Computed values

SiC (F-43m, No. 216), Na_i at the Si-terminated core of the Lomer dislocation, Burgers vector 1/2⟨110⟩, line along ⟨110⟩, glide plane (001), core structure: 5/7 ring, one defect per 12.3 Å of line | r²SCAN (remark: the crystal between the cell's cores is strongly sheared) | nearest-neighbor distance of Na at the dislocation core, charge state +1 2.17 Å | Löwdin charge on Na at the dislocation core in charge state +1 0.75 e | distance of the lowest-energy site from the dislocation core centre, charge state +1 0.2 Å | excess Voronoi volume, in the undecorated dislocation core, of the lowest-energy site for defect charge +1 16.8 %